Simulation summary

| Formula | System | Method | Remark | Result |
|---|---|---|---|---|
| octafluorocyclobutane adsorbed on bare wurtzite ZnO(10-10) | molecularly adsorbed at 0.75 per nm² | r²SCAN+rVV10 | not checked against measurements | energy of adsorption, negative when adsorption is favorable -0.59 eV |
| CH<sub>3</sub>C(CH<sub>3</sub>)O* on Pt(111) | - | rev-vdW-DF2 | this method missed its lab check | E<sub>ad</sub> (negative = bound) -0.67 eV; formation energy E<sub>f</sub> with respect to gaseous CH<sub>4</sub>, H<sub>2</sub>O and H<sub>2</sub> 2.19 eV |
| XeF<sub>2</sub> on clean monoclinic HfO<sub>2</sub>(001) | molecularly adsorbed at 0.95 per nm² | rev-vdW-DF2//r²SCAN+rVV10 | not checked against measurements; the surface is metastable, as it has a lower form; at best metastable, as a reacted form is lower in r2SCAN+rVV10 | energy of adsorption, negative when adsorption is favorable -0.76 eV |
| Mo(CH<sub>2</sub>CHCH<sub>2</sub>)<sub>4</sub>* on NH-precovered Mo(110), 9.1 NH nm⁻² | surface cell area 1.75 nm² | r²SCAN+rVV10//rev-vdW-DF2 | the same calculation in rev-vdW-DF2 missed its lab check on clean surfaces; the layer rearranges into a higher form than its reference, and a lower one may exist; the layer has a lower arrangement that the search missed | E<sub>ad</sub> (negative = bound) -1.96 eV; adsorption energy difference from the bare surface (positive if weaker) 0.99 eV |
| SiH3CH3 adsorbed on Si-terminated C54-TiSi2(111) precovered with 3.7 N(CH3)2 per nm² | 1.36 nm² cell | RPBE//rev-vdW-DF2 | the same calculation in rev-vdW-DF2 missed its lab check on clean surfaces | E<sub>ad</sub> (negative = bound) 0.15 eV |
| Al(CH3CH(CH2)CH3)3 adsorbed on Al-terminated RuAl(100) precovered with 6.2 CO per nm² | 1.61 nm² cell | rev-vdW-DF2 | this method missed its lab check on clean surfaces; the layer rearranges into a higher form than its reference, and a lower one may exist; an adsorbed state may be short-lived | E<sub>ad</sub> (negative = bound) -1.59 eV |
| WO<sub>2</sub>Cl<sub>2</sub>(ads) on Si-terminated t-WSi<sub>2</sub>(112) (O precoverage = 12.1 nm⁻²) | surface cell area 1.24 nm² | rev-vdW-DF2 | this method missed its lab check on clean surfaces; the surface itself rearranges; the layer rearranges into a higher form than its reference, and a lower one may exist; an adsorbed state may be short-lived; it may split as it lands; may include a further rebuilding of the surface | E<sub>ad</sub> (negative = bound) -1.11 eV; adsorption energy difference from the bare surface (positive if weaker) 1.83 eV |
| Cl adatom on F-precovered, Si-terminated NbSi<sub>2</sub>(10-12) (16.3 F/nm²) | surface cell area 1.53 nm² | r²SCAN+rVV10//rev-vdW-DF2 | the same calculation in rev-vdW-DF2 missed its lab check on clean surfaces; the surface itself rearranges; the layer has a lower arrangement that the search missed; may include a further rebuilding of the surface | E<sub>ad</sub> (negative = bound) -2.73 eV |
| RhAl(110) (Al/Rh-terminated, 3.0 PF<sub>3</sub> per nm² precoverage) with adsorbed AlH<sub>3</sub>(N(CH<sub>3</sub>)<sub>3</sub>) | surface cell area 1.01 nm² | r²SCAN+rVV10//rev-vdW-DF2 | the same calculation in rev-vdW-DF2 missed its lab check on clean surfaces | E<sub>ad</sub> (negative = bound) -3.48 eV |
| ZrCl<sub>4</sub> on α-cristobalite SiO<sub>2</sub>(101) with 4.9 Si-H/nm² | molecularly adsorbed at 0.61 per nm² | rev-vdW-DF2//r²SCAN+rVV10 | not checked against measurements | energy of adsorption, negative when adsorption is favorable -0.27 eV |
| hexafluorobutadiene adsorbed on Ge(100)-(2×1), with one Cl on each dimer atom | coverage 0.78 per nm², intact | ωB97M-V//r²SCAN+rVV10 | not checked against measurements | energy of adsorption, negative when adsorption is favorable -0.32 eV |
| MoOCl<sub>4</sub> on the Si-terminated (110) surface of Mo<sub>3</sub>Si precovered with 14.8 O/nm² | surface cell area 1.35 nm² | r²SCAN+rVV10//rev-vdW-DF2 | the same calculation in rev-vdW-DF2 missed its lab check on clean surfaces; the surface itself rearranges; an adsorbed state may be short-lived; only a state on top of the layer, and a chemisorbed one may have been missed; it may split as it lands; the layer has a lower arrangement that the search missed | E<sub>ad</sub> (negative = bound) -0.61 eV |
| Ru(EtCp)2 adsorbed on Ru(10-15) precovered with 5.9 NH per nm² | surface cell area 1.69 nm² | RPBE//rev-vdW-DF2 | the same calculation in rev-vdW-DF2 missed its lab check on clean surfaces; the layer rearranges into a higher form than its reference, and a lower one may exist; an adsorbate's ring lies on the surface, and has nearly left its metal; an adsorbed state may be short-lived; the search may have missed a lower arrangement of the layer | E<sub>ad</sub> (negative = bound) 1.45 eV; adsorption energy difference from the bare surface (positive if weaker) 1.16 eV |
| MoCl4 adsorbed on Si-terminated tetragonal MoSi2(112) precovered with 8.1 Cl per nm² | 1.24 nm² cell | rev-vdW-DF2 | this method missed its lab check on clean surfaces; the surface itself rearranges; the layer has a lower arrangement that the search missed; may include a further rebuilding of the surface | E<sub>ad</sub> (negative = bound) -0.40 eV |
| H<sub>2</sub>O adsorbed on F-precovered Ir(211) with 12.8 F atoms per nm² | surface cell area 1.09 nm² | r²SCAN+rVV10//rev-vdW-DF2 | the same calculation in rev-vdW-DF2 missed its lab check on clean surfaces; the layer rearranges into a higher form than its reference, and a lower one may exist | E<sub>ad</sub> (negative = bound) -1.38 eV; adsorption energy difference from the bare surface (positive if weaker) -0.48 eV |
| O3 adsorbed on bare monoclinic ZrO2(001) | coverage 0.93 per nm², intact | RPBE-D3//r²SCAN+rVV10 | the surface is metastable, as it has a lower form; at best metastable, as a reacted form is lower in r2SCAN+rVV10; a bond of the surface opens | energy of adsorption, negative when adsorption is favorable -0.79 eV |
| Cl adsorbed on the Al/Ni-terminated (110) surface of NiAl with 12.8 preadsorbed H atoms per nm² | surface cell area 0.94 nm² | optB88-vdW//rev-vdW-DF2 | the same calculation in rev-vdW-DF2 missed its lab check on clean surfaces | E<sub>ad</sub> (negative = bound) -3.39 eV; adsorption energy difference from the bare surface (positive if weaker) -0.10 eV |
| ZrI<sub>3</sub>* on Al-terminated D0₂₃ (tI16) ZrAl<sub>3</sub>(110) | - | rev-vdW-DF2 | this method missed its lab check | E<sub>ad</sub> (negative = bound) -3.44 eV; formation energy (reference species: Zr(s), HI(g), H<sub>2</sub>(g)) -5.80 eV |
| HBr on clean monoclinic WO<sub>3</sub>(001) | molecularly adsorbed at 0.92 per nm² | rev-vdW-DF2//r²SCAN+rVV10 | not checked against measurements; at best metastable, as a reacted form is lower in r2SCAN+rVV10 | energy of adsorption, negative when adsorption is favorable -0.52 eV |
| Ni(iPr-dad)2 adsorbed on Al-terminated Ni2Al3(10-11) | iPr-dad: 1,4-diisopropyl-1,4-diazabutadiene | RPBE//rev-vdW-DF2 | the same calculation in rev-vdW-DF2 missed its lab check | E<sub>ad</sub> (negative = bound) -0.09 eV; ΔE<sub>form</sub> (ref. Ni(s), CH<sub>4</sub>(g), NH<sub>3</sub>(g), H<sub>2</sub>(g)) 19.41 eV |
| atomic Cl adsorbed on Ni-terminated δ-Ni<sub>2</sub>Si(100) (axes b < a < c) precovered with 7.6 CH<sub>3</sub> per nm² | surface cell area 1.05 nm² | optB88-vdW//rev-vdW-DF2 | the same calculation in rev-vdW-DF2 missed its lab check on clean surfaces; the layer rearranges into a higher form than its reference, and a lower one may exist; the search may have missed a lower arrangement of the layer | E<sub>ad</sub> (negative = bound) -2.58 eV; adsorption energy difference from the bare surface (positive if weaker) 0.93 eV |
| TiF<sub>3</sub>/Ti<sub>5</sub>Si<sub>3</sub>(0001) with mixed Si/Ti termination | - | optB88-vdW//rev-vdW-DF2 | the same calculation in rev-vdW-DF2 missed its lab check; the program warned about an electronic state | E<sub>ad</sub> (negative = bound) -3.55 eV; formation energy (reference species: Ti(s), HF(g), H<sub>2</sub>(g)) -7.01 eV |
| Me2NH/TaC(100) (clean surface) | molecularly adsorbed at 0.78 per nm² | rev-vdW-DF2 | the same calculation in r2SCAN+rVV10 missed its lab check | energy of adsorption, negative when adsorption is favorable -1.30 eV |
| SiH<sub>3</sub>Cl adsorbate on the Co/Si-terminated CoSi(100) slab with a pre-existing Si adlayer of 13.7 atoms nm⁻² | surface cell area 1.17 nm² | RPBE//rev-vdW-DF2 | the same calculation in rev-vdW-DF2 missed its lab check on clean surfaces | E<sub>ad</sub> (negative = bound) 0.18 eV |
| EtOH adsorbed on bare α-Al2O3(1-102) | molecularly adsorbed at 0.82 per nm² | HSE06-D3//r²SCAN+rVV10 | - | energy of adsorption, negative when adsorption is favorable -1.90 eV |
| NF3 adsorbed on fluorinated bixbyite In2O3(111), with 3.4 bridging F per nm² | coverage 0.56 per nm², intact | rev-vdW-DF2//r²SCAN+rVV10 | not checked against measurements; at best metastable, as a reacted form is lower in r2SCAN+rVV10 | energy of adsorption, negative when adsorption is favorable -0.27 eV |
| N<sub>2</sub>O on the fluorinated rutile SnO<sub>2</sub>(110) surface carrying 4.7 terminal and 4.7 bridging F atoms per nm² | molecularly adsorbed at 0.78 per nm² | ωB97M-V//r²SCAN+rVV10 | not checked against measurements; depends on the slab's thickness | energy of adsorption, negative when adsorption is favorable -0.28 eV |
| SiClI<sub>3</sub>/CoSi<sub>2</sub>(110) with mixed Co/Si termination | - | RPBE//rev-vdW-DF2 | the same calculation in rev-vdW-DF2 missed its lab check | E<sub>ad</sub> (negative = bound) 0.17 eV; E<sub>form</sub> using HCl, SiH<sub>4</sub>, HI and H<sub>2</sub> gases as references -2.23 eV |
| adsorbed cyclo[CH(SiH<sub>3</sub>)CHCHCHCH] on Si-terminated ZrSi<sub>2</sub>(021) (lattice setting c < a < b) | - | rev-vdW-DF2 | this method missed its lab check | E<sub>ad</sub> (negative = bound) -1.35 eV; formation energy E<sub>f</sub> with respect to gaseous SiH<sub>4</sub>, CH<sub>4</sub> and H<sub>2</sub> 4.64 eV |
| iPrOH adsorbed on chlorinated rutile TiO2(110), with 2.6 terminal Cl and 2.6 bridging Cl per nm² | coverage 0.87 per nm², intact | r²SCAN+rVV10 | not checked against measurements; depends on the slab's thickness | energy of adsorption, negative when adsorption is favorable -1.65 eV |
| adsorption of N<sub>2</sub>O on bare hexagonal La<sub>2</sub>O<sub>3</sub>(0001) | molecularly adsorbed at 0.83 per nm² | rev-vdW-DF2//r²SCAN+rVV10 | - | energy of adsorption, negative when adsorption is favorable -0.25 eV |
| BF3 adsorbed on Rh(100) | - | optB88-vdW//rev-vdW-DF2 | the same calculation in rev-vdW-DF2 missed its lab check | E<sub>ad</sub> (negative = bound) -0.27 eV; formation energy E<sub>f</sub> with respect to gaseous HF, BH<sub>3</sub> and H<sub>2</sub> -4.50 eV |